Computed values

crystal & symmetry & functional & remark & energy of mixing from MgV2O6 and MgTa2O6 in the C2/m structure [meV/atom] \\
\hline
VTaMgO₆ & Cm, monoclinic & HSE06 hybrid DFT & doubtful: it includes the strain energy of another functional's geometry & 28.15 \\